First-principles data

When Bi at the Σ9 (221)[1-10] symmetric tilt grain boundary in fcc Au (one solute atom per 0.77 nm²) is calculated with r²SCAN (remark: only its sign was checked against measurements), the Rice-Wang change in work of separation per solute atom, solute left in its as-cleaved position (negative if embrittling) is -0.65 eV and the change in work of separation per unit area (solute left in its as-cleaved position) is -0.14 J/m2.
We ran DD-r2SCAN + one-dimensional multiphonon theory with HSE06 coupling on the V_O-B_Si complex in quartz (SiO₂) (P3₂21) (net spin 0 μB at charge +1 and 1 μB at charge 0, in a metastable form at charge 0) (remark: one vibration describes it poorly; from an extrapolated curve; near or past the s-wave limit, so it only shows fast capture; such values missed their lab check badly, and real capture can be far faster) and found that its direct NMP electron capture cross section, 300 K, charge state +1 is 3.4e-13 cm².
When Ca/Ti co-substituted wurtzite Al₀.₇₅Sc₀.₂₅N with cation-site fractions of 8.33% Ca and 8.33% Ti (stress-free, one quasi-random Al28Sc12Ti4Ca4N48 cell) is calculated with r2SCAN+rVV10 (remark: not checked against measurements), the cell parameter a is 3.304 Å and the c-axis lattice parameter is 5.012 Å.
When the reaction HfCp(NMe2)3 → Hf(C5H5)(NMe2)2* + NMe2* (HfCp(NMe2)3 = (cyclopentadienyl)tris(dimethylamido)hafnium) at a full inhibitor layer of butylamine (bound by BuNH2 → C4H10N* + ½ H2; 2.5 per nm²) on bare Ru(0001) (1.57 nm² cell) is calculated with r2SCAN+rVV10 (remark: not checked against measurements; the inhibitors move aside, over an unknown barrier), the E(adsorbed products) − E(separated reactants) is 0.03 eV.
When Li/B co-substituted wurtzite ZnO with cation-site fractions of 25% Li and 25% B (stress-free, one quasi-random Zn24Li12B12O48 cell, single domain) is calculated with r2SCAN+rVV10 (remark: not checked against measurements), the piezoelectric modulus e33 is 1.02 C m⁻², the piezoelectric modulus e31 is -0.77 C m⁻², the piezoelectric modulus e15 is -0.39 C m⁻² and the e31,f is -1.31 C m⁻².
When Be on Al's site in wurtzite AlN (P63mc) is calculated with r²SCAN, the net atomic charge of Be from Bader analysis, defect charge state -1 is 1.73 e.
We ran r2SCAN ΔSCF on a Zn atom (neighbours O at 1.98, 2.02, 2.03, 2.10 and 2.25 Å; nearest metal Zn at 2.92 Å) in amorphous mixed oxide of indium, gallium and zinc in the atomic proportions 5:1:6 (defect-free, quenched sample 1) (remark: not checked against measurements; a learned potential made the glass) and found that its Zn 2p BE shift vs. mean Zn BE of the defect-free film is -0.21 eV.
When Co(0001) with adsorbed CF and no other surface species or termination layer (coverage 1.19 per nm², intact) is calculated with RPBE, the length of the shortest adsorbate-to-surface C-Co bond is 1.88 Å.